We ran HSE06 hybrid DFT on a near-interface Ga dangling bond (3 × N back bonds) with OH added, SiO2 on polar Al0.25Ga0.75N faces (0.6 Å into the Al0.25Ga0.75N from interface 1, the metal face, (0001), of Al0.25Ga0.75N against SiO2) (remark: one site in one model; the passivant also bonds to other atoms) and found that its net magnetic moment (spin only) in charge state 0 is 0.00 μB. When an As vacancy near the interface of pseudomorphic In0.5Ga0.5P on GaAs(001) (2.1 Å into the GaAs from interface 1, at a site bonded to 4 Ga) is calculated with HSE06 hybrid DFT (remark: one site in one model), the net magnetic moment (spin only) in charge state +3 is 0.00 μB and the closest Ga–Ga distance across the vacancy at charge +3 is 4.83 Å. We ran HSE06 hybrid DFT on a Si vacancy near the HfSiO4/Si(001) interface (1.8 Å into the Si from interface 1, the upper (001) face of Si against HfSiO4, at a site bonded to 4 Si) (remark: one site in one model; the defect moves or rebonds away from this site) and found that its net magnetic moment (spin only) in charge state +2 is 0.00 μB and its closest Si–Si distance across the vacancy at charge +2 is 3.14 Å. We ran HSE06 hybrid DFT on a Si vacancy near the interface of nitrided SiO2 on Si(110) (2.7 Å into the Si from interface 1, at a site bonded to 4 Si) (remark: one site in one model; its rebonding leaves an atom further out short of a bond) and found that its net magnetic moment (spin only) in charge state +1 is 1 μB, its closest Si–Si distance across the vacancy at charge +1 is 2.36 Å and its highest Hirshfeld atomic spin density, on Si, q = +1 is 0.46 μB. When the nitrogen-vacancy–fluorine complex near the interface of Al2O3-capped GaN(0001) (6.2 Å into the GaN from interface 2, the N face, (000-1), of GaN against Al2O3) is calculated with HSE06 hybrid DFT (remark: one site in one model), the net magnetic moment (spin only) in charge state 0 is 0.00 μB, the d(F–Ga), shortest bond of the F atom, q = 0 is 1.883 Å and the net atomic charge on the F atom from IAO population analysis, charge state 0 is -0.46 e. When H_i near the HfO2/InP(001) interface with In termination (1.3 Å into the InP from interface 2, the lower cation-terminated (001) face of InP against HfO2, bonded to 1 O at charge +1, bonded to 1 Hf + 1 In at charge -1) is calculated with HSE06 hybrid DFT (remark: one site in one model; its depth differs with its charge), the net magnetic moment (spin only) in charge state -1 is 0.00 μB, the d(H–In), shortest bond of the H atom, q = -1 is 1.868 Å and the net atomic charge on the H atom from IAO population analysis, charge state -1 is -0.24 e. When the V_CH complex close to the SiO2-on-polar-4H-SiC interface (3.8 Å into the 4H-SiC from interface 1, the Si face, (0001), of 4H-SiC against SiO2) is calculated with HSE06 hybrid DFT (remark: one site in one model), the net magnetic moment (spin only) in charge state +1 is 0.00 μB, the d(H–Si), shortest bond of the H atom, q = +1 is 1.457 Å and the net atomic charge on the H atom from IAO population analysis, charge state +1 is -0.17 e. When one H2O molecule on free-standing graphene with a 16-atom hole (four rings, fused as in pyrene) whose 10 rim atoms each carry one F (in its physisorption well) is calculated with HSE06-D3(BJ) on r2SCAN+rVV10 geometries (remark: the spin state depends on the k-mesh), the net spin magnetisation is 0.95 μB. We ran HSE06 hybrid DFT on interstitial carbon close to the interface of Al2O3 with the (0001) face of 4H-SiC (1.7 Å into the 4H-SiC from interface 2, the C face, (000-1), of 4H-SiC against Al2O3, bonded to 2 C at charge +2, bonded to 2 C + 1 Si at charge -2) (remark: one site in one model; the defect moves or rebonds away from this site) and found that its net magnetic moment (spin only) in charge state -2 is 0.00 μB, its shortest bond length of the C atom, to C, charge state -2 is 1.594 Å and its net atomic charge on the C atom from IAO population analysis, charge state -2 is -0.60 e. We ran HSE06 hybrid DFT on an O vacancy with added H near the interface of orthorhombic HfO2(100) on amorphous SiO2 (0.3 Å into the orthorhombic HfO2 from interface 1) (remark: one site in one model) and found that its net magnetic moment (spin only) in charge state -1 is 0.00 μB, its d(H–Si), shortest bond of the H atom, q = -1 is 1.575 Å and its net atomic charge on the H atom from IAO population analysis, charge state -1 is -0.16 e. When a Ga vacancy with added H near the interface of SiO2 on the polar faces of GaN (3.3 Å into the GaN from interface 1, the Ga face, (0001), of GaN against SiO2) is calculated with HSE06 hybrid DFT (remark: one site in one model; a broken-symmetry spin state), the net magnetic moment (spin only) in charge state +1 is 1 μB, the d(H–N), shortest bond of the H atom, q = +1 is 1.018 Å, the net atomic charge on the H atom from IAO population analysis, charge state +1 is 0.29 e and the highest Hirshfeld atomic spin density, on N, q = +1 is 0.79 μB. We ran HSE06 hybrid DFT on hydrogen interstitial close to the amorphous La2O3/amorphous HfO2 interface (6.3 Å into the amorphous La2O3 from interface 2, bonded to 1 O at charge +1, bonded to 4 La at charge -1) (remark: one site in one model; its depth differs with its charge) and found that its net magnetic moment (spin only) in charge state -1 is 0.00 μB, its d(H–La), shortest bond of the H atom, q = -1 is 2.358 Å and its net atomic charge on the H atom from IAO population analysis, charge state -1 is -0.25 e. We ran HSE06 hybrid DFT on Ga-site Mg near the a-HfO2/a-InGa3Zn2O8 interface (0.5 Å into the amorphous InGa3Zn2O8 from interface 2, at a site bonded to 4 O) (remark: one site in one model) and found that its net magnetic moment (spin only) in charge state -1 is 0.00 μB, its d(Mg–O), shortest bond of the Mg atom, q = -1 is 1.985 Å and its net atomic charge on the Mg atom from IAO population analysis, charge state -1 is 1.66 e. We ran HSE06 hybrid DFT on Sb substituting for the Si of a Si dangling bond with three N back-bonds near the interface of Si3N4 on the polar faces of GaN (5.1 Å into the amorphous Si3N4 from interface 2, the N face, (000-1), of GaN against Si3N4) (remark: one site in one model) and found that its net magnetic moment (spin only) in charge state -1 is 1 μB, its d(Sb–N), shortest bond of the Sb atom, q = -1 is 2.056 Å, its net atomic charge on the Sb atom from IAO population analysis, charge state -1 is 0.87 e and its highest Hirshfeld atomic spin density, on Sb, q = -1 is 0.56 μB. We ran HSE06 hybrid DFT on H_i near the HfO2/InAs(001) interface with In termination (1.3 Å into the InAs from interface 1, the upper cation-terminated (001) face of InAs against HfO2, bonded to 1 O at charge +1, bonded to 1 O at charge -1) (remark: one site in one model; the H stays a proton, with its electrons on the stack's own atoms; its depth differs with its charge) and found that its net magnetic moment (spin only) in charge state -1 is 0.00 μB, its d(H–O), shortest bond of the H atom, q = -1 is 0.982 Å and its net atomic charge on the H atom from IAO population analysis, charge state -1 is 0.38 e. We ran HSE06 hybrid DFT on an O dangling bond singly back-bonded to Ge near the interface of GeO2 on an Ge(111) substrate (5.3 Å into the amorphous GeO2 from interface 2) (remark: one site in one model) and found that its net magnetic moment (spin only) in charge state 0 is 1 μB, its d(O–Ge), shortest bond of the O atom, q = 0 is 1.773 Å, its net atomic charge on the O atom from IAO population analysis, charge state 0 is -0.43 e and its highest Hirshfeld atomic spin density, on O, q = 0 is 0.91 μB. When a P vacancy near the Al2O3/In-terminated InP(001) interface (4.9 Å into the InP from interface 2, the lower cation-terminated (001) face of InP against Al2O3, at a site bonded to 4 In) is calculated with HSE06 hybrid DFT (remark: one site in one model), the net magnetic moment (spin only) in charge state -1 is 0.00 μB and the closest In–In distance across the vacancy at charge -1 is 3.10 Å. When a silicon vacancy (V_Si) near the interface of SiO2 with (110)-oriented Si0.75Ge0.25 coherently strained to silicon (8.7 Å into the Si0.75Ge0.25 from interface 1, at a site bonded to 3 Ge + 1 Si) is calculated with HSE06 hybrid DFT (remark: one site in one model), the net magnetic moment (spin only) in charge state -3 is 1 μB, the min. Si-Ge distance across vacancy (charge state -3) is 2.98 Å and the highest Hirshfeld atomic spin density, on Si, q = -3 is 0.27 μB. We ran HSE06 hybrid DFT on a Ge vacancy near the HfO2/Ge(001) interface (1.8 Å into the Ge from interface 1, the upper (001) face of Ge against HfO2, at a site bonded to 4 Ge) (remark: one site in one model) and found that its net magnetic moment (spin only) in charge state 0 is 0.00 μB, its closest Ge–Ge distance across the vacancy at charge 0 is 3.13 Å and its highest Hirshfeld atomic spin density, on Ge, q = 0 is 0.34 μB. When Ge on Hf's site near the interface of amorphous HfO2 on amorphous InGaZn4O7 (1.1 Å into the amorphous HfO2 from interface 1, at a site bonded to 5 O) is calculated with HSE06 hybrid DFT (remark: one site in one model), the net magnetic moment (spin only) in charge state +2 is 0.00 μB, the d(Ge–O), shortest bond of the Ge atom, q = +2 is 1.725 Å and the net atomic charge on the Ge atom from IAO population analysis, charge state +2 is 1.52 e. When Al2SiO5/GaN(0001) interface with a nearby nitrogen vacancy (6.2 Å into the GaN from interface 2, the N face, (000-1), of GaN against Al2SiO5, at a site bonded to 4 Ga) is calculated with HSE06 hybrid DFT (remark: one site in one model), the net magnetic moment (spin only) in charge state +3 is 0.00 μB and the closest Ga–Ga distance across the vacancy at charge +3 is 3.89 Å. We ran r2SCAN meta-GGA on interstitial Co in Si-rich a-SiN:H (13 at.% H) (charge +1, mean over cells) (remark: the glass is a bond-switching model) and found that its N↑ − N↓ at the saddle point of migration is 1 μB, its nearest-neighbor distance of Co at the transition state of migration is 1.79 Å and its host strain energy at the saddle point of the hop is 1.80 eV. We ran HSE06-D3(BJ) on r2SCAN+rVV10 geometries on one F atom on free-standing monolayer H-phase WSe2 with the closest cross-face pair of Se vacancies (at the transition state for passing through) (remark: bonds of the sheet break open) and found that its net spin magnetisation is 1 μB and its calculated Γ–Γ electronic gap with 79 membrane atoms per supercell is 0.64 eV. When an N vacancy with added H near the Si3N4/Si(001) interface (3.7 Å into the amorphous Si3N4 from interface 1) is calculated with HSE06 hybrid DFT (remark: one site in one model; the passivant doesn't stay bonded at the defect; its depth differs with its charge), the net magnetic moment (spin only) in charge state +1 is 1 μB, the d(H–N), shortest bond of the H atom, q = +1 is 1.023 Å, the net atomic charge on the H atom from IAO population analysis, charge state +1 is 0.32 e and the highest Hirshfeld atomic spin density, on Si, q = +1 is 0.27 μB. When Zr_S in free-standing monolayer 2H-WS2 is calculated with HSE06 hybrid DFT (remark: such sites, shapes and spins missed their lab check), the net spin magnetic moment (q = +1) is 1 μB, the dNN(Zr–S), q = +1 is 2.67 Å, the Zr Bader charge, charge state +1 is 1.42 e, the net spin magnetic moment (q = 0) is 0.0 μB, the dNN(Zr–W), q = 0 is 2.74 Å and the Zr Bader charge, charge state 0 is 1.34 e. When C on Ga's site with added H near the interface of Al2O3 on cation-terminated In0.5Ga0.5As(001) (2.9 Å into the In0.5Ga0.5As from interface 1, the upper cation-terminated (001) face of In0.5Ga0.5As against Al2O3) is calculated with HSE06 hybrid DFT (remark: one site in one model; the defect moves or rebonds away from this site), the net magnetic moment (spin only) in charge state +2 is 0.00 μB. We ran HSE06 hybrid DFT on interstitial O near the interface of amorphous Hf0.5Zr0.5O2 on amorphous SiO2 (5.8 Å into the amorphous Hf0.5Zr0.5O2 from interface 2, bonded to 2 O at charge +2, bonded to 1 Hf + 2 Zr at charge -2) (remark: one site in one model; its depth differs with its charge) and found that its net magnetic moment (spin only) in charge state +2 is 0.00 μB, its shortest bond length of the O atom, to O, charge state +2 is 1.386 Å and its net atomic charge on the O atom from IAO population analysis, charge state +2 is -0.01 e. When molybdenum on the aluminum site near the a-Al2O3/1L-MoS2 interface (2.3 Å into the amorphous Al2O3 from interface 1, at a site bonded to 4 O) is calculated with HSE06+D3(BJ) (remark: one site in one model), the net magnetic moment (spin only) in charge state +1 is 2 μB, the d(Mo–O), shortest bond of the Mo atom, q = +1 is 1.859 Å, the net atomic charge on the Mo atom from IAO population analysis, charge state +1 is 1.65 e and the highest Hirshfeld atomic spin density, on Mo, q = +1 is 1.59 μB. We ran HSE06 hybrid DFT on substitutional point defect Ru_B in an unsupported h-BN monolayer (remark: such sites, shapes and spins missed their lab check) and found that its net spin magnetic moment (q = -1) is 0.0 μB, its dNN(Ru–N), q = -1 is 1.93 Å and its Ru Bader charge, charge state -1 is 0.75 e. We ran HSE06 hybrid DFT on an As-vacancy defect near the interface of pseudomorphically strained In0.5Al0.5As on In0.5Ga0.5As(001) (8.1 Å into the In0.5Al0.5As from interface 2, at a site bonded to 2 Al + 2 In) (remark: one site in one model) and found that its net magnetic moment (spin only) in charge state -2 is 1 μB, its min. Al-In distance across vacancy (charge state -2) is 2.73 Å and its highest Hirshfeld atomic spin density, on Al, q = -2 is 0.19 μB. When a regular O atom (as a self-trapping site) near the interface of amorphous HfO2 on amorphous In3GaZn2O8 (1.3 Å into the amorphous In3GaZn2O8 from interface 1, at a site bonded to 1 Hf + 2 In) is calculated with HSE06 hybrid DFT (remark: one site in one model), the net magnetic moment (spin only) in charge state 0 is 0.00 μB. When interstitial H near the interface of amorphous Al2O3 on SnO(001) (5.3 Å into the SnO from interface 2, bonded to 1 O at charge +1, bonded to 2 Sn at charge -1) is calculated with HSE06+D3(BJ) (remark: one site in one model), the net magnetic moment (spin only) in charge state -1 is 0.00 μB, the d(H–Sn), shortest bond of the H atom, q = -1 is 1.853 Å and the net atomic charge on the H atom from IAO population analysis, charge state -1 is -0.24 e.